First-principles data

Compound, Case, Functional, Remark, Result
gaseous BCl2(StBu), name: (tert-butanethiolato)dichloroborane, binary-encounter-Bethe (BEB) theory on G0W0 levels//ωB97X-D3(BJ), not checked against measurements, "electron-impact ionization rate coefficient (Maxwellian electrons, kT = 2 eV) 4.7e-16 m³/s; electron-impact ionization rate coefficient (Maxwellian electrons, kT = 3 eV) 4.3e-15 m³/s; electron-impact ionization rate coefficient (Maxwellian electrons, kT = 5 eV) 3e-14 m³/s; electron-impact ionization rate coefficient (Maxwellian electrons, kT = 10 eV) 1.6e-13 m³/s"
O interstitial in amorphous Ga₂O₃, "at a site where it rests at charge 0 as a peroxide ion, with O bonded to Ga at 1.97 Å, Ga at 1.98 Å, and O bonded to Ga at 1.94 Å, Ga at 1.95 Å, Fermi level at the conduction band minimum, against ½O2", r²SCAN, "a learned potential made the glass; not checked against measurements, and a related check on crystals missed; one site in one model; includes a lasting rearrangement of the glass", formation energy (charge -2) -2.12 eV
gaseous Ga(OH)(Me-amd)2, "name: bis(N,N'-dimethylacetamidinato)(hydroxo)gallium", G0W0@ωB97X-D3(BJ)//ωB97X-D3(BJ), not checked against measurements, "binding energy of occupied level 2 (counted from the highest, with levels of like energy grouped) 9.6 eV; binding energy of occupied level 3 (counted from the highest, with levels of like energy grouped) 10.0 eV; binding energy of occupied level 4 (counted from the highest, with levels of like energy grouped) 10.4 eV; binding energy of occupied level 5 (counted from the highest, with levels of like energy grouped) 11.1 eV; binding energy of occupied level 6 (counted from the highest, with levels of like energy grouped) 11.6 eV; binding energy of occupied level 7 (counted from the highest, with levels of like energy grouped) 11.7 eV"
"initially clean, unterminated 4H-SiC(112̄0) after adsorbing 0.9 nm⁻² of S", 1.07 nm² cell, HSE06//r2SCAN+rVV10, r2SCAN+rVV10 missed its lab check on level shifts, highest occupied level of the slab's upper half (relative to vacuum) -5.97 eV; lowest unoccupied level of the slab's upper half (relative to vacuum) -4.42 eV
In-Ga-O in the amorphous phase (In:Ga at. ratio 1:1), "O atom (bonded to 2 In and 1 Ga; 3.79 Å from the defect) at interstitial H (charge -1; as a hydroxyl; nearest metals Ga at 2.4 Å, Ga at 2.6 Å, Ga at 2.6 Å, In at 2.7 Å and In at 3.4 Å)", r²SCAN, "not checked against measurements; a learned potential made the glass; metals trap two of the electrons, and in HSE06 such forms are almost never as stable as charge +1; without the cell's charged background, about 0.2 eV higher per unit of positive charge; with the core hole its sign may differ", initial-state O 1s binding-energy shift (relative to its element's mean in the defect-free film) -0.04 eV; initial-state O 1s binding-energy shift (relative to the same atom without the defect) 0.11 eV
(0001) GaN capped with HfO₂, Hf atom (bonded to 5 O at 1.90 to 2.23 Å and 1 Ga at 2.96 Å; 1.9 Å from the defect's centre; 1.9 Å into the amorphous HfO2 from the interface at the Ga face (0001) of GaN) at an O vacancy (charge 0; 2.5 Å into the amorphous HfO2 from the interface at the Ga face (0001) of GaN) in a stack, PBEsol ΔSCF on HSE06 geometries, atoms' shifts narrowly missed their lab check; one small model of the interface; atoms move off their sites; the frozen core made Hf's shifts 21% too large in test molecules, core-level Hf 4f binding-energy shift (relative to the mean line inside the amorphous HfO2 without the defect) -0.31 eV; initial-state part of the Hf 4f shift (relative to the mean line inside the amorphous HfO2 without the defect) -0.14 eV; final-state (screening) part of the Hf 4f shift (relative to the mean line inside the amorphous HfO2 without the defect) -0.17 eV
Al(CH₃)₃* → Al(CH₃)₂* + CH₃* on Al-terminated RuAl(100) with 6.5 CH₃ nm⁻² preadsorbed, 1.07 nm² cell, optB88-vdW//rev-vdW-DF2, "this method puts whole depositions too far uphill; the layer rearranges into a higher form than its reference, and a lower one may exist; an adsorbed state may be short-lived", reaction energy (each species adsorbed separately) 0.65 eV
amorphous InGaZnO₄ with a surface OH density of 6.9 nm⁻², "band of the O-H stretch of OH bonded to two Zn (one mode per cell) at the reacting site before the step O-H* + MoO2Cl2 → O-MoO2Cl* + HCl, 1.2 nm² cell", GGA-PBEsol, "not checked against measurements; one small patch, and a learned potential made the glass; rough, from few k-points", "infrared intensity (per cell, summed over both in-plane directions) 89 km/mol"
COH adsorbate on Ir(100), -, rev-vdW-DF2, this method missed its lab check, "formation energy (against CH4(g), H2O(g) and H2(g)) 0.71 eV"
a free-standing (110) film of 6 cation layers cut from tetragonal (P42/nmc) Hf0.5Zr0.5O2, "indexed on a 3.6 × 3.6 × 5.2 Å cell, Hf and Zr in alternate planes, with 2 × (O replaced by 2 F) on each face per 26 Å² cell", LDA on r2SCAN+rVV10 geometries, not checked against measurements; the bare film is only metastable; it may have no barrier to the lower form; only metastable, "energy change from the bare film (per O replaced by 2 F, taking up HF and giving off H2O, negative if favorable) -2.943 eV"
S vacancy near the interface of amorphous Al₂O₃ on single-layer MoS₂, "1.5 Å into the monolayer MoS2 from interface 1, at a site bonded to 3 Mo", HSE06+D3(BJ), one site in one model; a broken-symmetry spin state; this method missed its lab check, isotropic Mo-95 hyperfine coupling of the atom with the most spin (charge state -1) 42.2 MHz
reaction CHCHCHCHC* → CHCHC* + C₂H₂* on Si/Ti-terminated C54-TiSi₂(131) (axes a < b < c), -, RPBE//rev-vdW-DF2, "the barrier may be too low, as DFT didn't follow the whole path", activation barrier from the adsorbed reactant 1.31 eV
gaseous P2, name: diphosphorus, binary-encounter-Bethe (BEB) theory on G0W0 levels//ωB97X-D3(BJ), not checked against measurements, "electron-impact ionization rate coefficient (Maxwellian electrons, kT = 2 eV) 3.4e-16 m³/s; electron-impact ionization rate coefficient (Maxwellian electrons, kT = 3 eV) 2.7e-15 m³/s; electron-impact ionization rate coefficient (Maxwellian electrons, kT = 5 eV) 1.5e-14 m³/s; electron-impact ionization rate coefficient (Maxwellian electrons, kT = 10 eV) 6.9e-14 m³/s"
amorphous Ga-Zn oxide (Ga:Zn = 1:5), "Zn atom (bonded to 4 O; 3.04 Å from the defect) at an O vacancy holding two H (charge +2; as one H on metal and a hydroxyl; the missing O was bonded to 4 Zn; nearest metals Zn at 1.9 Å, Zn at 1.9 Å, Zn at 2.3 Å, Zn at 2.9 Å and Zn at 3.1 Å)", r²SCAN, such values missed their lab check; a learned potential made the glass, quadrupole coupling C_Q of ⁶⁷Zn 19.7 MHz; field-gradient asymmetry η 0.86
fluorinated (1̄11) surface of monoclinic ZrO₂ with 18.0 F atoms per nm², "ligand transfer F* + Sn(acac)2 → acac* + SnF(acac), which hands acac to a top Zr atom (originally bonded to 5 F and 3 O), 1.33 nm² cell", r2SCAN+rVV10, "not checked against measurements; the starting site has a lower form; the surface is metastable, as it has a lower form", energy of the most strongly bound state found (relative to the separated reactants) -2.62 eV; reaction energy (from the most strongly bound state found to the separated products) 1.94 eV
previously adsorbate-free (110) face of rutile-structure GeO₂ in which 2 chlorine atoms take the place of each of 5.6 oxygen atoms per nm², 1.07 nm² cell, RPBE//r2SCAN+rVV10, "a rebuilt layer, which a real surface needn't reach; sensitive to the slab's thickness", shift of the vacuum level from the unmodified surface (against the potential deep in the slab) -0.61 eV
wurtzite AlN, "complex formed by scandium substituting for aluminum and the hydrogen interstitial (Sc(Al)–Hᵢ), charge 0, spin 1/2, about Cs symmetry, nucleus: Al with 4 N at 1.88 to 1.90 Å, 3.95 Å from the atom with the most spin, mean of 2 alike", HSE06, this charge is never the stable one, quadrupole coupling eQVzz/h of ²⁷Al 1.66 MHz; field-gradient asymmetry η 0.54; net spin on the atom (in its Voronoi cell) 0.011 electrons; net s spin on the atom (in its PAW sphere) 0.003 electrons; net p spin on the atom (in its PAW sphere) 0.006 electrons; net d spin on the atom (in its PAW sphere) 0.002 electrons
clean cubic TaN(100) in a distorted geometry, "surface Ta atom (bonded to 5 N, and to O of the adsorbate; 0.4 Å below the adsorbate-free surface's top heavy atom) beside intact adsorbed acetone, coverage 0.65 per nm²", PBEsol ΔSCF on r2SCAN+rVV10 geometries, "its lab check passed, but had no case like this; the thin slab distorts; the surface is metastable, as it has a lower form; the slab is probably too thin, so it may be 0.4 eV off", core-level Ta 4f7/2 binding-energy shift (relative to the substrate's own line) 0.09 eV
(111)-oriented germanium in which every top surface atom carries one H atom, "etch step (*Ge)SiCl3 + HF(g) → *GeH + SiCl3F(g) (HF breaking the last Si-Ge back bond), 1.25 nm² cell", r2SCAN+rVV10, not checked against measurements, "adsorption energy before reaction (negative if bound) -0.22 eV; reaction energy (from the separated reactants to the separated products) -0.86 eV; reaction energy (from the separated reactants to the adsorbed products, before desorption) -1.10 eV; desorption energy of the gaseous product 0.24 eV"
gaseous SeH(NiPr2), name: (diisopropylamido)hydridoselenium, B2GP-PLYP-D3(BJ)//ωB97X-D3(BJ), not checked against measurements; the ion is at best metastable, adiabatic ionization energy 7.18 eV
"shorted FeCAP made of (001)-oriented Pca21 Hf₀.₅Zr₀.₅O₂ and (100)-oriented, oxygen-terminated IrO₂ electrodes", "8 cation planes thick, ordered alloy, rutile IrO2 strained to fit the film, abrupt single-domain model, polarization counted from cubic fluorite, with 1/2 O added for each outermost cation at its top interface, polarized toward the top interface", LDA on r2SCAN+rVV10 geometries, not checked against measurements; an electrode reconstructed; the reference film became distorted at an interface, shift of the top interface's electron barrier from the stoichiometric interface's 2.45 eV
CH3CH2CH2N(CH3)CH3 adsorbed on Al/Cu-terminated θ-CuAl2(101), -, optB88-vdW//rev-vdW-DF2, the same calculation in rev-vdW-DF2 missed its lab check, "adsorption energy (negative if bound) -1.26 eV; formation energy (against CH4(g), NH3(g) and H2(g)) 2.56 eV"
reaction Co(tmeda)Cl2(g) + HCHO(g) → Co(s) + CH3N(CH3)CHCHN(CH3)CH3(g) + CO(g) + H2(g) + 2 HCl(g), tmeda: tetramethylethylenediamine, optB88-vdW//rev-vdW-DF2, "this method missed its lab check, putting depositions too far uphill", electronic reaction energy 2.29 eV; reaction free energy with each gas at 1 bar (200 °C) -0.15 eV; reaction free energy with each gas at 1 bar (300 °C) -0.56 eV; reaction free energy with each gas at 1 bar (400 °C) -0.98 eV
the reaction CH3CH2OH* → CH2CH2OH* + H* on Ru(0001) precovered with 3.1 Me-amd per nm², "1.59 nm² cell, Me-amd: N,N'-dimethylacetamidinate", rev-vdW-DF2, -, C-H distance in the transition state (breaking bond) 1.50 Å; magnitude of the transition state's imaginary frequency (rigid slab) 987 cm-1; net Bader charge on the adsorbate in the transition state -0.25 e; zero-point correction to the forward barrier -0.17 eV